{"formula": "TiP2O7", "sg": "P2_1, no. 4", "xc": "r2SCAN meta-GGA", "heat of formation [eV/atom]": -2.68}
{"formula": "TaMoC2", "sg": "P-6m2", "xc": "GGA-PBEsol", "heat of formation [eV/atom]": -0.24}